DFT results

Within WC, the WTiO4 (1 0 0) surface in Pmma (film 5.9 angstroms in thickness) is found to have a surface energy σ of 1.13 J/m2.
the CsCNS (1 0 0) surface in Pnma (film 11.9 angstroms in thickness) was studied in revTPSS (remark: doubtful: it includes the strain energy of another functional's geometry), where its surface energy σ equals 0.08 J/m2.
The (0 0 1) face of cadmium oxide (CdO) in Fm-3m (film 7.1 angstroms in thickness) was studied in PBE (remark: doubtful: it includes the strain energy of another functional's geometry), where its surface energy σ equals 0.46 J/m2. Measurements on CdO (Fm-3m) find a mean surface energy of 0.5 J/m² (rough surface enthalpy from heat of dissolution of powder, heat of solution calorimetry).
the ZrTiW2N2 (0 1 0) surface in Amm2 (film 3.5 angstroms in thickness) was studied in r2SCAN (remark: doubtful: it includes the strain energy of another functional's geometry), where its surface energy σ equals 2.60 J/m2.
the ordered Hg0.5Zn0.5O (1 1 0) surface in Cmmm (film 6.1 angstroms in thickness) was studied in SevenNet-l3i5 (machine-learned potential), where its surface energy σ equals 0.20 J/m2.
Within revPBE, the IrSbS (1 0 0) surface in Pmn21 (film 7.7 angstroms in thickness) is found to have a surface energy σ of 1.26 J/m2.
The (11-20) surface of InGaTe2 in R-3m (4.2 Å film) was studied in PBE (remark: doubtful: it includes the strain energy of another functional's geometry), where its surface energy σ equals 0.03 J/m2.
The (1 0 0) face of yttrium niobate (YNbO4) in P21 (film 15.3 angstroms in thickness) was studied in r2SCAN, where its surface energy σ equals 1.10 J/m2.
Within PBEsol, the (110) surface of chalcopyrite AgAlSe2 in I-42d (4.3 Å film) (remark: doubtful: it includes the strain energy of another functional's geometry) is found to have a surface energy σ of 0.35 J/m2.
The (0 1 0) face of cadmium stannate (Cd2SnO4) in Pbam (film 5.0 angstroms in thickness) was studied in MACE-MPA-0 (machine-learned potential), where its surface energy σ equals 0.82 J/m2.
The (110) surface of RbAu in Pm-3m (11.9 Å film) was studied in MACE-MPA-0 (machine-learned potential), where its surface energy σ equals 0.17 J/m2.
Within PBEsol, the SrCuFeO3 (0 1 0) surface in Amm2 (film 5.9 angstroms in thickness) is found to have a surface energy σ of 0.83 J/m2.
Within LDA, the FeB-type titanium monosilicide (0 0 1) surface (film 5.0 angstroms in thickness) (remark: doubtful: it includes the strain energy of another functional's geometry) is found to have a surface energy σ of 2.77 J/m2.
the CrB-type YGe (0 1 0) surface in Cmcm (film 21.5 angstroms in thickness) was studied in SevenNet-l3i5 (machine-learned potential), where its surface energy σ equals 0.67 J/m2.
Within optB88-vdW, the Ga2NP (11-20) surface in R3m (film 7.0 angstroms in thickness) (remark: doubtful: it includes the strain energy of another functional's geometry) is found to have a surface energy σ of 0.63 J/m2.
The (111) surface of W in Im-3m (10.1 Å film) was studied in CHGNet 0.3.0 (machine-learned potential), where its surface energy σ equals 2.97 J/m2. Experimentally, W (Im-3m) has a mean surface energy of 2.9 J/m².
the InGa2PAs2 (11-20) surface in P3m1 (film 8.1 angstroms in thickness) was studied in r2SCAN (remark: doubtful: it includes the strain energy of another functional's geometry), where its surface energy σ equals 0.61 J/m2.
Within PBEsol+D3(BJ), the (11-20) surface of CdZnS2 in P3m1 (5.9 Å film) is found to have a surface energy σ of 0.71 J/m2.
Within PET-OMat-S (machine-learned potential), the AgSn2 (1 1 1) surface in Fm-3m (film 7.9 angstroms in thickness) is found to have a surface energy σ of 0.34 J/m2.
the ordered W0.5Mo0.5Si2 (1 0 0) surface in C2/m (film 7.8 angstroms in thickness) was studied in PBE, where its surface energy σ equals 2.37 J/m2.
Within PET-OMat-S (machine-learned potential), the fluorite-type nickel disilicide (1 1 1) surface (film 9.3 angstroms in thickness) is found to have a surface energy σ of 1.12 J/m2.
Within PBE, the FeNiB2 (0 1 0) surface in Pmc21 (film 11.7 angstroms in thickness) (remark: doubtful: it includes the strain energy of another functional's geometry) is found to have a surface energy σ of 2.70 J/m2.
the PdAu (10-10) surface in R-3m (film 5.7 angstroms in thickness) was studied in PBEsol, where its surface energy σ equals 1.62 J/m2.
The (100) surface of tetragonal WO3 in P4/ncc (13.1 Å film) was studied in PET-OMat-S (machine-learned potential) (remark: doubtful), where its surface energy σ equals 0.94 J/m2.
Within MACE-MPA-0+D3(BJ) (machine-learned potential), the (1 1 0) face of sodium sulfide (Na2S) in Fm-3m (film 11.3 angstroms in thickness) is found to have a surface energy σ of 0.64 J/m2.
the polar orthorhombic zirconia (1 0 0) surface (film 10.6 angstroms in thickness) was studied in PBEsol (remark: doubtful: it includes the strain energy of another functional's geometry), where its surface energy σ equals 1.51 J/m2. Experiment gives ZrO2 (monoclinic, P21/c) a mean surface energy of 1.9 J/m² (surface enthalpy, derived from calorimetric data).
the Cd4HgSSe4 (11-20) surface in R3m (film 8.6 angstroms in thickness) was studied in PBE (remark: doubtful: it includes the strain energy of another functional's geometry), where its surface energy σ equals 0.23 J/m2.
The (110) surface of rock-salt HfC in Fm-3m (4.9 Å film) was studied in PBEsol (remark: doubtful: it includes the strain energy of another functional's geometry), where its surface energy σ equals 4.01 J/m2. As measured, HfC (phase not stated) has a mean surface energy of 1.825 J/m² (1773 K, multiphase equilibrium).
The (001) surface of SrSi2 in P4132 (8.1 Å film) was studied in r2SCAN, where its surface energy σ equals 0.93 J/m2.
Within PET-OMat-S (machine-learned potential), the AgBiO2 (0 1 0) surface in C2/m (film 3.5 angstroms in thickness) is found to have a surface energy σ of 0.18 J/m2.
the AuCuSn2 (10-10) surface in P-3m1 (film 7.3 angstroms in thickness) was studied in WC, where its surface energy σ equals 0.99 J/m2.
Within PET-OMat-S (machine-learned potential), the pyrite-type CdSe2 (0 0 1) surface (film 13.5 angstroms in thickness) is found to have a surface energy σ of 0.15 J/m2.